Within ωB97M-V/C-PCM//B3LYP-D4, the breaking of the silicon-silicon bond in SiH₂F-SiH₃ (a molecular model of silicon) by the OH⁻ ion in water (plus 3 explicit H2O, etchant conc. 1 M, proceeding associatively) (remark: this method missed its lab check; rough, as its top isn't a saddle) is found to have a Gibbs energy barrier at 25 °C (largest rise from the reactants or any minimum reached first) of 38.5 kJ/mol and a log10 of the Eyring rate per bond in s⁻¹ (25 °C, 1 mol/L of etchant) of 6.0.

the gas-phase reaction V(NMe2)4 → VH(NMe2)3 + MeN=CH2 was studied in PBE0-D3(BJ), where its magnitude of the transition state's imaginary frequency equals 197 cm-1, its C-H distance in the transition state (breaking bond) equals 1.875 Å, its V-N distance in the transition state (breaking bond) equals 2.404 Å and its V-H distance in the transition state (forming bond) equals 1.725 Å.

The ligand transfer F* + Si(CH3)4 → CH3* + SiF(CH3)3, which hands CH3 to a top Al atom (originally bonded to 3 O and 3 F) on fluorinated α-Al2O3(0001), with 15.3 F per nm² (1.37 nm² cell) was studied in rev-vdW-DF2//r2SCAN+rVV10 (remark: not checked against measurements), where its adsorption energy before reaction (negative if bound) equals -0.24 eV and its reaction energy (from the separated reactants to the separated products, in the surface's lowest form found) equals 1.27 eV.

Within HSE06, an As dopant on a Mg site (As(Mg)) in periclase (magnesium monoxide) (in the q = +3 charge state) is found to have a distance from As to O (the 6 nearest O) of 1.86 Å and a stretching force constant between As and O (the 6 nearest O) of 6.7 eV/Å².

A free-standing (111) nanofilm (thickness 3.92 nm) of Cu (copper) (Fm3̄m) (d = 19 ML, current parallel to [101̄], T = 300 K) was studied in r2SCAN (remark: not checked against measurements), where its ballistic conductance per width equals 58.8 G₀/nm, its ballistic conductance per cross-sectional area equals 1.16 ×10¹⁵ S/m², its ratio to the bulk's ballistic conductance per area equals 0.989 and its ratio to the bulk's conductivity (at the same constant relaxation time) equals 0.931.

The reaction F(g) → F(surface) on F-adsorbed Al(100) (θ = 12.6 F/nm², initially adsorbate-free surface) (lateral cell area of 1.27 nm²) was studied in rev-vdW-DF2//r2SCAN+rVV10 (remark: r2SCAN+rVV10 missed its lab check; a rebuilt layer, which a real surface needn't reach), where its mean reaction energy (from zero up to this coverage) equals -5.80 eV.

Within HSE06 (relaxed in HSE06), a substitutional nitrogen impurity (N_O) in an amorphous oxide of In and Zn in the atomic ratio 1:1 (at an O site originally bonded to Zn at 1.96 Å, In at 2.09 Å, In at 2.14 Å, Zn at 2.22 Å, Fermi level at the conduction band minimum, against ½N2 and ½O2) (remark: a learned potential made the glass; not checked against measurements, and a related check on crystals missed; one site in one model; includes a lasting rearrangement of the glass) is found to have a formation energy (charge +1) of 4.90 eV.

Within transition-state theory on HSE06-D3(BJ)//r2SCAN+rVV10, the reaction [C2F3O2]* + HfCl4 → Cl* + [C2F3O2]HfCl3 at a full inhibitor layer of CF3COOH (bound by CF3COOH + OH* → C2O2F3* + H2O; 3.4 per nm²) on a-SiO₂ (4.1 OH/nm²) (cell footprint 1.45 nm², gas pressure set to 10 Pa) (remark: not checked against measurements; an unconfirmed saddle; one patch of a glass that a learned potential made; the slab has a lower form; with estimated vibrations) is found to have a log10 of the net rate per site in s⁻¹, ignoring competing reactions (150 °C) of -9.8, a log10 of the net rate per site in s⁻¹, ignoring competing reactions (250 °C) of -8.1 and a log10 of the net rate per site in s⁻¹, ignoring competing reactions (350 °C) of -6.9.